r²SCAN+rVV10 run on In4AsP3 (No. 215), Pt_i defect, atomically ordered alloy finished: distance from the Pt atom to its nearest neighbour, P (charge +1) = 2.35 Å, distance from the Pt atom to its nearest neighbour, P (charge 0) = 2.41 Å